InSI (Pmmn, orthorhombic) by r2SCAN+rVV10 -> formation energy -0.69 eV per atom